First-principles data

At the r2SCANh level, tetragonal Be₇Sn₈GeAs₁₆ in I4̄ shows a calculated band gap of 0.00 eV.

At the hybrid DFT (HSE06) level, orthorhombic CsYZnS₃ in Cmcm shows a calculated band gap of 3.64 eV.

According to hybrid DFT (HSE06), MgCd24Be7O32 in Cm has a calculated band gap of 1.86 eV.

At the hybrid DFT (HSE06) level, orthorhombic Cs₂SnP₂ in Ibam shows a calculated band gap of 2.09 eV.

At the DFT (r2SCAN) level, rhombohedral ZrFe₃ in R3̄m shows a calculated band gap of 0.00 eV.

At the r2SCAN+rVV10 level, monoclinic CsV₅Se₈ in C2/m shows a calculated band gap of 0.00 eV.

At the hybrid DFT (HSE06) level, orthorhombic K₂Mg₃SiP₄ in C222 shows a calculated band gap of 2.00 eV.

According to DD-RSH-CAM, orthorhombic Sm₃NS₃ in Pnma (remark: 4f levels left out) has a calculated band gap of 2.42 eV.

At the DFT (r2SCAN) level, KNaCl2 in R-3m shows a calculated band gap of 5.80 eV.

According to hybrid DFT (HSE06), orthorhombic Ag₂S₃ in Fdd2 has a calculated band gap of 1.72 eV.

At the hybrid DFT (HSE06) level, argyrodite Ag₉GaSe₆ in P2₁3 shows a calculated band gap of 0.68 eV.

At the r2SCAN+rVV10 level, hexagonal Nd₅Bi₃ in P6₃/mcm (remark: 4f levels left out) shows a calculated band gap of 0.00 eV.